{"compound": "orthorhombic GeS", "system": "niobium dopant on a germanium site (Nb_Ge), 1 in 16", "method": "r2SCAN+rVV10", "lattice parameter a [Å]": 10.60, "b [Å]": 3.603, "cell length c [Å]": 4.347, "⟨dNN⟩ (dopant site, 3-fold coordination) [Å]": 2.532, "relative variation of the volume per atom [%]": -2.058}
{"compound": "PdAuAg", "system": "(100) film, about 9 Å thick (on the ordered crystal's own axes)", "method": "PBEsol", "lattice parameter a [Å]": 4.897, "b [Å]": 8.479, "average nearest-neighbor distance [Å]": 2.778, "thickness between the outermost atoms [Å]": 7.058}
{"compound": "orthorhombic SiS2", "system": "lead dopant on a silicon site (Pb_Si), 25% Pb", "method": "HSE06+D3", "lattice parameter a [Å]": 5.597, "b [Å]": 10.08, "cell length c [Å]": 5.872, "⟨dNN⟩ (dopant site, 4-fold coordination) [Å]": 2.482, "relative variation of the volume per atom [%]": 5.556}
{"compound": "SnBi4S7", "space_group": "P-3m1", "system": "phosphorus dopant on a sulfur site (P_S) (site 2 of 4), 1 in 21", "method": "r2SCAN+rVV10", "lattice parameter a [Å]": 4.019, "cell length c [Å]": 22.06, "⟨dNN⟩ (dopant site, 3-fold coordination) [Å]": 2.699, "relative variation of the volume per atom [%]": -0.360}
{"compound": "KRuS3", "space_group": "R-3m", "method": "r2SCAN", "lattice parameter a [Å]": 6.338, "cell length c [Å]": 19.76, "density ρ [g/cm3]": 3.425, "average nearest-neighbor distance [Å]": 2.515, "average distance from Ru to its 6 nearest neighbors [Å]": 2.328}
{"compound": "Zn7S6Se", "space_group": "Imm2", "method": "r2SCAN", "lattice parameter a [Å]": 3.838, "b [Å]": 26.88, "cell length c [Å]": 5.425}
{"compound": "Ba2InO4", "space_group": "I4/mmm", "method": "r2SCAN", "lattice parameter a [Å]": 4.227, "cell length c [Å]": 13.27, "density ρ [g/cm3]": 6.349, "average nearest-neighbor distance [Å]": 2.257, "separation of the closest pair of atoms [Å]": 2.114}
{"compound": "Co4Ni", "space_group": "Immm", "method": "PBEsol", "lattice parameter a [Å]": 2.443, "b [Å]": 3.485, "cell length c [Å]": 12.22, "density ρ [g/cm3]": 9.399, "average nearest-neighbor distance [Å]": 2.432, "separation of the closest pair of atoms [Å]": 2.430}
{"compound": "ordered Hf0.5Ti0.5SSe", "space_group": "C2/m", "method": "r2SCAN+D3(BJ)", "lattice parameter a [Å]": 13.45, "b [Å]": 3.587, "cell length c [Å]": 6.212}
{"compound": "NaZr2TiF11", "space_group": "C2/m", "method": "r2SCAN", "lattice parameter a [Å]": 9.206, "b [Å]": 6.782, "cell length c [Å]": 7.842}
{"compound": "FePt2Ga", "space_group": "I4/mmm", "method": "PBEsol", "lattice parameter a [Å]": 3.899, "cell length c [Å]": 7.337, "density ρ [g/cm3]": 15.36, "average nearest-neighbor distance [Å]": 2.677, "separation of the closest pair of atoms [Å]": 2.677}
{"compound": "Nb6VPd", "space_group": "I4/mmm", "system": "Ta substituting for V, 1 in 4", "method": "r2SCAN", "lattice parameter a [Å]": 4.615, "cell length c [Å]": 12.94, "⟨dNN⟩ (dopant site, 14-fold coordination) [Å]": 3.010, "relative variation of the volume per atom [%]": 0.799}
{"compound": "B3Si", "space_group": "Imma", "system": "tin dopant on a silicon site (Sn_Si) (site 2 of 2), 1 in 8", "method": "HSE06", "lattice parameter a [Å]": 8.438, "b [Å]": 12.71, "cell length c [Å]": 6.186, "⟨dNN⟩ (dopant site, 2-fold coordination) [Å]": 2.170, "relative variation of the volume per atom [%]": 2.516}
{"compound": "V6MoAl", "space_group": "Pm-3", "method": "r2SCAN", "lattice parameter a [Å]": 4.796}
{"compound": "Au2Zn3", "space_group": "P-3m1", "method": "r2SCAN", "lattice parameter a [Å]": 4.315, "cell length c [Å]": 5.318}
{"compound": "TaWC", "space_group": "P-3m1", "system": "niobium dopant on a tantalum site (Nb_Ta) (site 2 of 2), 6.25% Nb", "method": "r2SCAN", "lattice parameter a [Å]": 3.084, "cell length c [Å]": 19.14, "⟨dNN⟩ (dopant site, 3-fold coordination) [Å]": 2.188, "relative variation of the volume per atom [%]": 0.069}
{"compound": "PuPt2Si2", "space_group": "Cmme", "method": "PBEsol", "remark": "not the ground state", "lattice parameter a [Å]": 5.887, "b [Å]": 5.918, "cell length c [Å]": 9.801}
{"compound": "Ba4RhO6", "space_group": "I4/mmm", "system": "lanthanum dopant on a barium site (La_Ba) (6-fold site), 1 in 12", "method": "r2SCAN", "lattice parameter a [Å]": 3.994, "cell length c [Å]": 24.03, "relative variation of the volume per atom [%]": -0.366}
{"compound": "ordered In2.5Al0.5N2As", "space_group": "P3m1", "system": "cadmium dopant on an indium site (Cd_In) (site 1 of 5), 1 in 15", "method": "r2SCAN", "lattice parameter a [Å]": 3.634, "cell length c [Å]": 19.04, "mean dopant–nearest-neighbour distance [Å]": 2.149, "relative variation of the volume per atom [%]": -0.825}
{"compound": "V6RhCu", "space_group": "Pm-3", "method": "r2SCAN", "lattice parameter a [Å]": 4.712}
{"compound": "ZrCo4Au", "space_group": "F-43m", "system": "iridium dopant on a cobalt site (Ir_Co), 1 in 16", "method": "r2SCAN", "lattice parameter a [Å]": 6.894, "⟨dNN⟩ (dopant site, 6-fold coordination) [Å]": 2.519, "relative variation of the volume per atom [%]": 1.506}
{"compound": "WTiSiGe3", "space_group": "C2", "method": "r2SCAN", "lattice parameter a [Å]": 4.834, "b [Å]": 8.664, "cell length c [Å]": 4.944, "density ρ [g/cm3]": 8.777, "average nearest-neighbor distance [Å]": 2.553, "average distance from Ti to its 14 nearest neighbors [Å]": 2.898}
{"compound": "Sr2SnO4", "space_group": "P42/ncm", "system": "tellurium dopant on a tin site (Te_Sn), 1 in 4", "method": "r2SCAN", "lattice parameter a [Å]": 5.851, "cell length c [Å]": 12.49, "⟨dNN⟩ (dopant site, 6-fold coordination) [Å]": 2.142, "relative variation of the volume per atom [%]": 2.651}
{"compound": "Zr5Si3N", "space_group": "P63/mcm", "system": "molybdenum dopant on a zirconium site (Mo_Zr) (8-fold site), 1 in 20", "method": "r2SCAN", "lattice parameter a [Å]": 7.893, "cell length c [Å]": 5.571, "⟨dNN⟩ (dopant site, 8-fold coordination) [Å]": 2.686, "relative variation of the volume per atom [%]": -1.450}